Calculated properties

r2SCAN+rVV10 predicts that the band of the Si-N stretch of NH2 bonded to Si (mixed with the motion of the slab's own bonds; 2 modes per cell) at the reacting site before the step N-H* + SiMe2(NMe2)2 → N-SiMe(NMe2)2* + CH4 on β-Si3N4(0001) (NH2: 6.0 nm⁻², NH: 6.0 nm⁻²) (cell area 1.5 nm²) (remark: not checked against measurements) has an infrared intensity per cell for polarization perpendicular to the surface of 44 km/mol.

harmonic transition-state theory on RPBE//rev-vdW-DF2 gives the decomposition step of surface-bound cyclic C(CHCH2)CHCHCHCH to cyclic C(CHCH)CHCHCHCH plus adsorbed H on Ru(10-11) a log10 of the forward rate constant in s⁻¹ at 200 °C of 9.3, a log10 of the forward rate constant in s⁻¹ at 300 °C of 10.0, a log10 of the forward rate constant in s⁻¹ at 400 °C of 10.5 and a log10 of the reverse rate constant in s⁻¹ at 300 °C, per site at unit coverages of 7.1.